Simulation summary

When MoAs2 (space group C2/m) (+4.5% uniaxial strain along [001]) is calculated with LDA (remark: without LO-TO splitting), the highest-frequency Γ mode without LO–TO splitting is 319 1/cm.
When AuBiOSe (space group Cmme) is calculated with MACE-MPA-0 (machine-learned potential) (remark: without LO-TO splitting), the highest-frequency Γ mode without LO–TO splitting is 390 1/cm.